When Ba3PbS4 (P4/mmm) is calculated with BEEF-vdW, the calculated smallest direct gap is 1.690 eV. When As3GaIn5Sb3 (Pmm2) (in the unit cell of GaIn5P3Sb3) is calculated with HSE06, the calculated smallest direct gap is 0.460 eV. We ran vdW-DF-cx on C6N6Se3 (P2_1/m) and found that its calculated smallest direct gap is 0.680 eV. When copper(I) tetracyanoborate (P-43m) is calculated with HSE06, the calculated smallest direct gap is 4.935 eV. We ran HSE06 on Ni3O7Zn (R-3) (under biaxial strain of +2% in the (0001) plane) and found that its calculated smallest direct gap is 2.517 eV, its energy relative to the unstrained cell is 9.348 meV/atom and its mean in-plane stress, positive in tension is 7.422 GPa. When ordered Bi2S0.5Se0.5Te2 (R3m) (ε_[11-20] = -2%, uniaxial) is calculated with HSE06, the calculated smallest direct gap is 0.510 eV. We ran HSE06 on Ge4PbSi10Sn (Amm2) (+1.5% equibiaxial strain in (010), other strain components zero) and found that its calculated smallest direct gap is 0.956 eV. When BiBrPo (P3m1) (ε_[11-20] = +3%, uniaxial) is calculated with LDA, the calculated smallest direct gap is 0.580 eV.